With r2SCAN meta-GGA, we obtain for KCdAs (Pnma) a crystal density of 4.85 g/cm^3, an energy above the lowest-energy combination of other phases of 20 meV atom⁻¹ and an E_coh of 2.14 eV per atom.

With r2SCAN meta-GGA, we obtain for Ca2CoFe2N3 (Immm) a cell volume per atom of 12.9 Å^3/atom.